Calculated properties

According to r2SCAN+rVV10, a near-interface Si dangling bond with two O and one Si back-bonds at SiO2 on Si(110) (1.4 Å into the amorphous SiO2 from interface 1, total charge 0, reaction: Si• + NH3 → Si-NH2 + H) (remark: one path at one site in one model; the released atom ends up bonded, not free; an end point may not be fully relaxed; more than one step, with one saddle converged; not checked against measurements) has an activation energy of the forward reaction of 0.20 eV. According to r2SCAN+rVV10, a regular Si-O bond near the interface of SiO2 on Si0.75Ge0.25(001) strained to Si (0.6 Å into the Si0.75Ge0.25 from interface 1, total charge 0, reaction: Si-O + H2 → Si-H + H-O) (remark: one path at one site in one model; the reactants have a lower arrangement; not checked against measurements) has an activation energy of the forward reaction of 2.35 eV and a reaction energy ΔE_r (E_FS − E_IS) of 1.75 eV. According to HSE06 hybrid DFT, a Si dangling bond (backed by three Si) near the interface of HfO2/SiO2 on Si(001) (model 2) (0.6 Å into the Si from interface 1, the upper (001) face of Si against SiO2, total charge 0, reaction: Si• + H2 → Si-H + H) (remark: one path at one site in one model; this method missed its lab check) has an activation energy of the forward reaction of 1.14 eV. At the r2SCAN+rVV10 level, V_O near the a-SiO2/a-InGaZnO4 interface, model 2 (2.3 Å into the amorphous InGaZnO4 from interface 1, total charge 0, reaction: the O vacancy + H2 → 2 H on its cations) (remark: one path at one site in one model; not checked against measurements) shows an activation energy of the forward reaction of 0.86 eV, a back-reaction barrier, E_b,rev of 1.61 eV and a reaction energy ΔE_r (E_FS − E_IS) of -0.75 eV.